hexagonal Al₃Mg₃Zn [P6₃/m], (10-11) face, 7.7 Å film | DFT (PBEsol) | surface energy γ: 0.9 J/m²
TaMn2Cr3 [Amm2] | DFT (PBEsol) | volume per atom: 12 A^3/atom
trigonal Al₃As₂In₃P₄ [P3m1], neutral P monovacancy (site 3 of 4), 36-atom cell, from the pure elements | DFT (PBEsol) | E_form: 3.4 eV
orthorhombic AuHf [Pmma] | DFT (PBEsol) | volume per atom: 19 A^3/atom
tetragonal Ge₂TaTi₂Zr [P4mm], neutral Ta monovacancy, 24-atom cell, from the pure elements | vdW-DF-C09 (remark: doubtful: it includes the strain energy of another functional's geometry) | E_form: 2.9 eV
monoclinic Cs₂S₄SrZn₂ [C2/m], (010) face, 6.1 Å film | r2SCAN+D3(BJ)-ATM | EA: 2.2 eV
tetragonal Hf₂InZn [P4/mmm] | PET-OMAD-S (machine-learned potential) | volume per atom: 19 A^3/atom
tetragonal CoIrTi₄ [P4/mmm], (101) face, 11.5 Å film | BLYP (remark: doubtful: it includes the strain energy of another functional's geometry) | surface energy γ: 1.9 J/m²